DFT results

amorphous InGaZnO4 of low density (5.24 g/cm³), Ga atom (bonded to 4 O at 1.80 to 1.95 Å), defect-free, quenched sample 5 by r2SCAN meta-GGA (remark: such values missed their lab check; a learned potential made the glass) → gallium-71 quadrupolar coupling C_Q 24.4 MHz, EFG asymmetry parameter η 0.81
amorphous InGaO_x (In/Ga = 1/1), Ga atom (bonded to 4 O at 1.82 to 1.87 Å), pristine structure from quench run 1 by LAK on r²SCAN geometries (remark: such values missed their lab check; a learned potential made the glass) → gallium-71 quadrupolar coupling C_Q 18.1 MHz
glassy Ga2O3, Ga atom (bonded to 5 O; 2.91 Å from the defect) at an O vacancy holding one H (charge -1; as H on metal; the missing O was bonded to 3 Ga; nearest metals Ga at 1.3 Å, Ga at 1.6 Å, Ga at 2.6 Å, Ga at 3.5 Å and Ga at 3.5 Å) by HSE06 on r²SCAN geometries (remark: such values missed their lab check; a learned potential made the glass; metals trap two of the electrons, and in HSE06 such forms are almost never as stable as charge +1) → gallium-71 quadrupolar coupling C_Q 20.4 MHz
a-In–Ga–Zn–O with cation ratio In:Ga:Zn = 1:3:6, Ga atom (bonded to 4 O at 1.80 to 1.98 Å), pristine structure from quench run 2 by r²SCAN with semicore states (remark: such values missed their lab check; a learned potential made the glass) → gallium-71 quadrupolar coupling C_Q 32.7 MHz
amorphous GaZnO_x (Ga/Zn = 2/1), Ga atom (bonded to 4 O; to 5 O without the defect; 2.99 Å from the defect) at an O vacancy holding two H (charge +2; as one H on metal and a hydroxyl; the missing O was bonded to 3 Ga; nearest metals Ga at 1.6 Å, Ga at 2.0 Å, Ga at 2.7 Å, Ga at 3.4 Å and Ga at 3.4 Å) by LAK on r²SCAN geometries (remark: such values missed their lab check; a learned potential made the glass; includes a lasting rearrangement of the glass; the sign means little, as η is near 1) → gallium-71 quadrupolar coupling C_Q -15.8 MHz
a-In–Ga–Zn–O with cation ratio In:Ga:Zn = 2:2:1, Ga atom (bonded to 5 O at 1.87 to 2.08 Å), pristine structure from quench run 1 by LAK on r²SCAN geometries (remark: such values missed their lab check; a learned potential made the glass) → gallium-71 quadrupolar coupling C_Q 12.2 MHz
amorphous In-Ga oxide (In:Ga = 1:2), Ga atom (bonded to 4 O; 3.15 Å from the defect) at an O vacancy (charge 0; the missing O was bonded to 1 In and 3 Ga; nearest metals In at 1.8 Å, Ga at 1.9 Å, Ga at 2.3 Å, Ga at 2.3 Å and Ga at 3.2 Å) by r2SCAN meta-GGA (remark: such values missed their lab check; a learned potential made the glass) → gallium-71 quadrupolar coupling C_Q 13.1 MHz, EFG asymmetry parameter η 0.62
a-In–Ga–Zn–O with cation ratio In:Ga:Zn = 2:1:1, Ga atom (bonded to 5 O; 3.77 Å from the defect) at an O vacancy holding one H (charge +1; as H on metal; the missing O was bonded to 3 In and 1 Zn; nearest metals In at 1.9 Å, In at 2.2 Å, In at 2.3 Å, Ga at 3.5 Å and Zn at 3.5 Å) by r2SCAN meta-GGA (remark: such values missed their lab check; a learned potential made the glass; includes a lasting rearrangement of the glass) → gallium-71 quadrupolar coupling C_Q 18.3 MHz, EFG asymmetry parameter η 0.13